Calculated properties

Formula, Symmetry, Functional, Formation energy [eV/atom]
MgCdIn2, "C2/m, no. 12", DFT-r2SCAN, -0.1
CuHf3Se6, "P-31m, no. 162", DFT-r2SCAN, -1.3
Li5Co2F12, "P312, no. 149", r²SCAN+U, -2.6
Gd3CON, "P3m1, no. 156", DFT-r2SCAN, -1.8
BaSnS2, P21/c, r²SCAN+rVV10, -1.5
RbBi2BrF6, "C2/m, no. 12", r²SCAN+rVV10, -2.5
As2F8, P1, r²SCAN+D4, -2.3
Li12BaCa4, "P-6m2, no. 187", DFT-r2SCAN, 0.0
KAg2PS4, "I-42m, no. 121", DFT-PBE, -0.5
Sb2Se2S, "Pnma, no. 62", HSEsol, -0.3
Ba2CrNbO6, "R3m, no. 160", DFT-r2SCAN, -3.0
Ta3CoGe, "Pmc2_1, no. 26", DFT-PBE, -0.3
AgMn2F6, "R3, no. 146", r²SCAN+U, -2.5
TlLu6Sc5O18, "P1, no. 1", DFT-HSE06, -3.4
LiMgMn2S4, "Pc, no. 7", DFT-r2SCAN, -1.2
SrMg2Br6, R-3, HSE06+D3, -1.9